DFT results

| compound | system | method | remark | result |
|---|---|---|---|---|
| aqueous cleavage of the Si-N bond of Si(NHSiH3)3-NH2 (a cluster model of silicon nitride) by water (helped by acetic acid) | 3 further explicit waters, etchant at 1 mol/L, an alternative to the lowest path found, associative path | ωB97M-V/C-PCM//B3LYP-D4 | this method missed its lab check; ωB97M-V's Si-N barriers are far below those from measured etch rates | ΔG‡ at 25 °C (maximum rise in G from the reactants or any prior minimum) 52.4 kJ/mol |
| HF attack on a Si(OH)2F-OSiH3 cluster representing SiO2 with Si–O bond rupture in aqueous medium | no further explicit waters, etchant at 1 mol/L, associative path | ωB97M-V/C-PCM//B3LYP-D4 | this method missed its lab check | ΔG‡ at 25 °C (maximum rise in G from the reactants or any prior minimum) 97.3 kJ/mol; log10(k_Eyring/s⁻¹) per bond at 25 °C with 1 mol/L etchant -4.3 |
| scission of the Si–O bond in the borosilicate glass model cluster SiF3-OB(OH)2 by aqueous OH⁻ | 3 further explicit waters, etchant at 1 mol/L, an alternative to the lowest path found, associative path | LC-ωPBE-D3(BJ)/SMD//B3LYP-D4 | this method missed its lab check | ΔG‡ at 25 °C (maximum rise in G from the reactants or any prior minimum) 57.0 kJ/mol |
| Si-O bond breaking by aqueous F⁻/NH4⁺ etchant in the Si(CH3)(OH)2-OSiH3 cluster model of low-k carbon-doped oxide | 3 further explicit waters, etchant at 1 mol/L, its parts already together, associative path | PBE0-D3(BJ)/SMD//B3LYP-D4 | this method missed its lab check | ΔG‡ at 25 °C (maximum rise in G from the reactants or any prior minimum) 65.6 kJ/mol; log10 k (Eyring, per bond, k in s⁻¹, 25 °C, 1 M preassociated etchant) 1.3 |
| cleavage of the Si–O bond in Si(CH3)2F-OSiH3, a molecular model of low-k organosilicate glass, by aqueous HF + H3O⁺ | 3 further explicit waters, etchant at 1 mol/L, its parts already together, direct path with no adduct | LC-ωPBE-D3(BJ)/SMD//B3LYP-D4 | this method missed its lab check; a lower path may exist | ΔG‡ at 25 °C (maximum rise in G from the reactants or any prior minimum) 93.1 kJ/mol; log10 k (Eyring, per bond, k in s⁻¹, 25 °C, 1 M preassociated etchant) -3.5 |
| Si-Si bond breaking in SiH2(OH)-Si(GeH3)3 (cluster model of SiGe, etchant: HF, solvent: water) | 3 further explicit waters, etchant at 1 mol/L, associative path | PBE0-D3(BJ)/SMD//B3LYP-D4 | this method missed its lab check | ΔG‡ at 25 °C (maximum rise in G from the reactants or any prior minimum) 66.2 kJ/mol; log10(k_Eyring/s⁻¹) per bond at 25 °C with 1 mol/L etchant 1.2 |
| the aqueous cleavage of the Si-O bond of Si(OSiH3)(OH)2-OSiH3 (a cluster model of SiO2) by HF | 4 further explicit waters, etchant at 1 mol/L, associative path | r²SCAN-D4/SMD//B3LYP-D4 | this method missed its lab check | ΔG‡ at 25 °C (maximum rise in G from the reactants or any prior minimum) 50.0 kJ/mol; log10(k_Eyring/s⁻¹) per bond at 25 °C with 1 mol/L etchant 4.0 |
| the aqueous cleavage of the Si-Cl bond of SiH3-Cl by acid hydrolysis with H3O⁺ | 3 further explicit waters, etchant at 1 mol/L, associative path | r²SCAN-D4/SMD//B3LYP-D4 | this method missed its lab check; probably too high, as the hydronium must stay beside the bond | ΔG‡ at 25 °C (maximum rise in G from the reactants or any prior minimum) 55.3 kJ/mol; log10(k_Eyring/s⁻¹) per bond at 25 °C with 1 mol/L etchant 3.1 |
| aqueous cleavage of the Si-O bond of Si(OH)3-OH by HF with HCl | 3 further explicit waters, etchant at 1 mol/L, its parts already together, an alternative to the lowest path found, associative path | PBE0-D3(BJ)/SMD//B3LYP-D4 | this method missed its lab check | ΔG‡ at 25 °C (maximum rise in G from the reactants or any prior minimum) 64.9 kJ/mol |
| breaking of the Si-C bond in a cluster model of SiC or SiCO, Si(CH2SiH3)F2-CH2SiH3, by H2O in the aqueous phase | 3 further explicit waters, in pure water, an alternative to the lowest path found, associative path | ωB97M-V/C-PCM//B3LYP-D4 | this method missed its lab check | ΔG‡ at 25 °C (maximum rise in G from the reactants or any prior minimum) 178.1 kJ/mol |
| the aqueous cleavage of the Ge-Cl bond of Ge(OH)3-Cl by water | 3 further explicit waters, in pure water, associative path | LC-ωPBE-D3(BJ)/SMD//B3LYP-D4 | this method missed its lab check | ΔG‡ at 25 °C (maximum rise in G from the reactants or any prior minimum) 32.6 kJ/mol; log₁₀(k_TST/s⁻¹) per bond (pure H₂O, 25 °C) 7.1 |
| aqueous cleavage of the Si-O bond of Si(CH=CH2)(OH)2-OSiH3 (a cluster model of a low-k film or a silane's monolayer) by water (helped by H3PO4) | 3 further explicit waters, etchant at 1 mol/L, an alternative to the lowest path found, direct path with no adduct | r²SCAN-D4/SMD//B3LYP-D4 | this method missed its lab check | ΔG‡ at 25 °C (maximum rise in G from the reactants or any prior minimum) 81.9 kJ/mol |